Calculated properties

Formula  Space group  Case  Method  Remark  Result
Be  P63/mmc  in shear on (0001) along [2-1-10], other stresses relaxed  r2SCAN meta-GGA  -  minimum eigenvalue of the acoustic tensor at 15.8% shear strain 23.4 GPa
TaSi2  P6222  C40 structure, in tension along [2-1-10], other stresses relaxed  r2SCAN meta-GGA  -  stiffness of the softest long-wavelength acoustic mode at a tensile strain of 15% 34.9 GPa
Co  P6$_{3}$/mmc  uniaxial strain ⊥ (0001), zero transverse strain  DFT (PBEsol)  past the first instability in PBEsol  stiffness of the softest long-wavelength acoustic mode at a tensile strain of 12% 39.5 GPa; stiffness of the softest long-wavelength acoustic mode at a tensile strain of 18% 17.3 GPa
RuSi  Pm-3m  in shear on (112) along [11-1], other stresses relaxed  r2SCAN meta-GGA  -  minimum eigenvalue of the acoustic tensor at 7% shear strain 75.1 GPa; minimum eigenvalue of the acoustic tensor at 10.5% shear strain 64.3 GPa